Formula & Symmetry & Case & Theory & Result \\
\hline
wurtzite GaN & P63mc & Cd on Ga's site next to F on N's site, charge +1, Cs symmetry, atom: the defect's F, with 3 Ga and 1 Cd as neighbours & RPBE at r2SCAN's lattice & ω$_E$ (stiffest axis, all other atoms clamped) 284 cm⁻¹ \\
3C-SiC & - & Al$_{\mathrm{Si}}$-H$_{\mathrm{i}}$ pair, 3C polytype, charge 0, Cs symmetry, atom: the defect's H, with 1 C and 1 Al as neighbours & DFT-r2SCAN & ω$_E$ (stiffest axis, all other atoms clamped) 2739 cm⁻¹; Einstein-oscillator wavenumber ν̃_E for one atom vibrating along its second-stiffest axis in an otherwise rigid lattice 1429 cm⁻¹; single-atom vibrational frequency in the softest direction with all other atoms frozen 642 cm⁻¹ \\